{"formula": "ordered W0.5Mo0.5Te2", "case": "2D sheet, +2% biaxial strain in its plane", "xc": "PBEsol+SOC", "calculated band gap [eV]": 0.0}